First-principles data

low-density amorphous structure of InGaZnO<sub>4</sub> at 5.24 grams per cubic centimetre, Zn atom (bonded to 4 O; 3.54 Å from the defect) at an O vacancy (charge 0; the missing O was bonded to 2 Ga and 1 Zn; nearest metals Ga at 1.6 Å, Ga at 1.7 Å, Zn at 2.6 Å, Ga at 3.3 Å and Zn at 3.5 Å)
functional: r²SCAN
remark: not checked against measurements; a learned potential made the glass; with the core hole its sign may differ
Zn 1s binding energy shift in the initial-state approximation, relative to the Zn mean in the pristine film: 0.22 eV
Zn 1s binding energy shift in the initial-state approximation, relative to the same atom without the defect: 0.02 eV